{"compound": "monoclinic (P21/c) HfO2 with Al on 12.5% of the cation sites and compensating vacancies on 3.12% of the O sites, with the dopants filling adjacent cation planes in turn, normal to the polar phase's c axis", "system": "stress-free, Hf28Al4O62 cell", "method": "HSE06 on r2SCAN+rVV10 geometries", "remark": "not checked against measurements", "highest occupied energy level vs. that of the polar Pca2_1 polymorph, aligned on the anions [eV]": -0.08, "CBM relative to the polar Pca21 phase's CBM, anion-aligned [eV]": 0.22}